DFT results

Q: What does HSE06+BSE give for RbAlS2 (C2/c, no. 15)?
A: The optical reflectivity at a wavelength of 589 nm is 11.77 % and the real part of the complex refractive index at 589 nm is 2.045.

Task: estimate the DFT (LDA) result for Ag2Ni (P-3m1).
Answer: optical reflectivity at a wavelength of 589 nm 62.09 %, real part of the complex refractive index at 589 nm 2.406, optical extinction coefficient at a wavelength of 589 nm 3.713, real part of the complex refractive index at 193 nm 1.133 and optical extinction coefficient at a wavelength of 193 nm 1.519

Task: estimate the rev-vdW-DF2 result for MoGeO2 (P3m1, no. 156).
Answer: optical reflectivity at a wavelength of 589 nm 74.58 %, real part of the complex refractive index at 589 nm 1.298, optical extinction coefficient at a wavelength of 589 nm 3.892, real part of the complex refractive index at 193 nm 2.196 and optical extinction coefficient at a wavelength of 193 nm 1.445

Task: estimate the rSCAN result for W2C (P-31m, no. 162) (+2% equibiaxial strain in (11-20)).
Answer: optical reflectivity at a wavelength of 589 nm 51.97 %, real part of the complex refractive index at 589 nm 3.421, optical extinction coefficient at a wavelength of 589 nm 2.991, real part of the complex refractive index at 193 nm 2.236 and optical extinction coefficient at a wavelength of 193 nm 2.202

Task: estimate the DFT (r2SCAN) result for Cd2HgSSe2 (P-3m1, no. 164).
Answer: optical reflectivity at a wavelength of 589 nm 33.34 %, real part of the complex refractive index at 589 nm 3.629, real part of the complex refractive index at 193 nm 1.341 and optical extinction coefficient at a wavelength of 193 nm 1.782

Q: What does DFT (PBEsol) give for Nb4O5 (P4_2/nmc, no. 137)?
A: The optical reflectivity at a wavelength of 589 nm is 44.59 %, the real part of the complex refractive index at 589 nm is 4.301, the real part of the complex refractive index at 193 nm is 1.961 and the optical extinction coefficient at a wavelength of 193 nm is 1.271.

Task: estimate the DFT (PBEsol) result for full-Heusler ScPd2Pb.
Answer: optical reflectivity at a wavelength of 589 nm 43.22 %, real part of the complex refractive index at 589 nm 2.163, optical extinction coefficient at a wavelength of 589 nm 2.288, real part of the complex refractive index at 193 nm 1.271 and optical extinction coefficient at a wavelength of 193 nm 2.386

Q: What does DFT (PBEsol) give for Mg4Pt2GaPb (P-6m2, no. 187) (at the lattice parameters of Mg4Pt2GaGe)?
A: The optical reflectivity at a wavelength of 589 nm is 54.54 %, the real part of the complex refractive index at 589 nm is 3.133, the optical extinction coefficient at a wavelength of 589 nm is 3.238, the real part of the complex refractive index at 193 nm is 1.243 and the optical extinction coefficient at a wavelength of 193 nm is 1.889.

Q: What does DFT (PBEsol) give for K2CuAuF6 (I4/mmm, no. 139) (remark: doubtful: the result may have an error that comes from the set-up or the analysis)?
A: The optical reflectivity at a wavelength of 589 nm is 26.50 %.

Q: What does DFT (r2SCAN) give for V6GeGa (Pm-3, no. 200) (at p = 6 GPa)?
A: The optical reflectivity at a wavelength of 589 nm is 60.75 %, the real part of the complex refractive index at 589 nm is 3.777, the optical extinction coefficient at a wavelength of 589 nm is 3.959, the real part of the complex refractive index at 193 nm is 1.534 and the optical extinction coefficient at a wavelength of 193 nm is 1.955.

Task: estimate the DFT (r2SCAN) result for Cd3SeTe2 (I4/mmm, no. 139).
Answer: optical reflectivity at a wavelength of 589 nm 35.42 %, real part of the complex refractive index at 589 nm 3.836, optical extinction coefficient at a wavelength of 589 nm 0.611, real part of the complex refractive index at 193 nm 1.102 and optical extinction coefficient at a wavelength of 193 nm 1.585

Q: What does vdW-DF-cx give for rock-salt SnTe (uniaxial [111] strain of +1.5%)?
A: The optical reflectivity at a wavelength of 589 nm is 72.82 %, the real part of the complex refractive index at 589 nm is 3.267, the optical extinction coefficient at a wavelength of 589 nm is 5.466, the real part of the complex refractive index at 193 nm is 1.511 and the optical extinction coefficient at a wavelength of 193 nm is 2.082.
As measured, unstrained SnTe (Fm-3m) has a refractive index of 6.5.

Q: What does DFT (r2SCAN) give for W2Ir3Co3 (Pm)?
A: The optical reflectivity at a wavelength of 589 nm is 61.31 %, the real part of the complex refractive index at 589 nm is 5.475, the optical extinction coefficient at a wavelength of 589 nm is 3.832, the real part of the complex refractive index at 193 nm is 1.251 and the optical extinction coefficient at a wavelength of 193 nm is 2.568.

Q: What does G0W0+BSE give for alpha-YSF?
A: The optical reflectivity at a wavelength of 589 nm is 16.93 % and the real part of the complex refractive index at 589 nm is 2.398.

Task: estimate the DFT (r2SCAN) result for Cu2C2N2SeO (P3m1, no. 156).
Answer: optical reflectivity at a wavelength of 589 nm 14.43 %, real part of the complex refractive index at 589 nm 2.224, optical extinction coefficient at a wavelength of 589 nm 0.040, real part of the complex refractive index at 193 nm 1.532 and optical extinction coefficient at a wavelength of 193 nm 0.722

Q: What does DFT (r2SCAN) give for RuAgCo (Pmm2, no. 25)?
A: The optical reflectivity at a wavelength of 589 nm is 67.24 %, the real part of the complex refractive index at 589 nm is 3.372 and the real part of the complex refractive index at 193 nm is 1.049.

Task: estimate the DFT (r2SCAN) result for Mg2Y3 (P4/mmm, no. 123) (at p = 6 GPa).
Answer: optical reflectivity at a wavelength of 589 nm 52.06 %, optical extinction coefficient at a wavelength of 589 nm 3.004 and optical extinction coefficient at a wavelength of 193 nm 1.605

Q: What does DFT (r2SCAN) give for MnB4 (Pnnm, no. 58) (uniaxial [100] strain of +1.5%)?
A: The optical reflectivity at a wavelength of 589 nm is 39.43 %, the real part of the complex refractive index at 589 nm is 3.812, the optical extinction coefficient at a wavelength of 589 nm is 1.420, the real part of the complex refractive index at 193 nm is 2.089 and the optical extinction coefficient at a wavelength of 193 nm is 1.934.

Task: estimate the DFT (r2SCAN) result for MoO3 (P6/mmm).
Answer: optical reflectivity at a wavelength of 589 nm 37.05 %, real part of the complex refractive index at 589 nm 3.900, optical extinction coefficient at a wavelength of 589 nm 0.878, real part of the complex refractive index at 193 nm 2.549 and optical extinction coefficient at a wavelength of 193 nm 1.862
In experiments on MoO3 (Pnma), the refractive index is 2.3.

Q: What does DFT (r2SCAN) give for VGaO3 (P6_3/mmc, no. 194) (remark: doubtful: the run may have ended in a false, metastable or unconverged electronic or spin state)?
A: The optical reflectivity at a wavelength of 589 nm is 12.91 %, the real part of the complex refractive index at 589 nm is 2.119, the optical extinction coefficient at a wavelength of 589 nm is 0.065, the real part of the complex refractive index at 193 nm is 2.265 and the optical extinction coefficient at a wavelength of 193 nm is 1.087.

Q: What does SG4 give for B19 TiPt (Pmma, no. 51) (uniaxial [010] strain of +4.5%)?
A: The optical reflectivity at a wavelength of 589 nm is 49.92 %, the real part of the complex refractive index at 589 nm is 3.380, the optical extinction coefficient at a wavelength of 589 nm is 2.795, the real part of the complex refractive index at 193 nm is 1.421 and the optical extinction coefficient at a wavelength of 193 nm is 2.500.

Task: estimate the B3PW91 result for Ag2HgSnS2Se2 (Cm).
Answer: optical reflectivity at a wavelength of 589 nm 24.42 %, real part of the complex refractive index at 589 nm 2.872, real part of the complex refractive index at 193 nm 2.144 and optical extinction coefficient at a wavelength of 193 nm 1.317

Task: estimate the DFT (r2SCAN) result for In2AlSb2As (P3m1, no. 156).
Answer: optical reflectivity at a wavelength of 589 nm 40.46 %, real part of the complex refractive index at 589 nm 4.185, optical extinction coefficient at a wavelength of 589 nm 1.110, real part of the complex refractive index at 193 nm 0.902 and optical extinction coefficient at a wavelength of 193 nm 2.256

Q: What does WC give for PtCu3 (Pmm2)?
A: The optical reflectivity at a wavelength of 589 nm is 63.04 %, the real part of the complex refractive index at 589 nm is 2.463, the optical extinction coefficient at a wavelength of 589 nm is 3.829, the real part of the complex refractive index at 193 nm is 1.380 and the optical extinction coefficient at a wavelength of 193 nm is 1.644.